compound	space group	case	functional	minimum Au–Se interatomic distance in charge state -2 [Å]	Au displacement from the ideal lattice site, charge state -2 [Å]
monoclinic arsenic triselenide	P21/c, No. 14	Au-on-As substitution, on the 4e site with 3 Se neighbours at a mean 2.43 Å	HSE06	2.43	1.32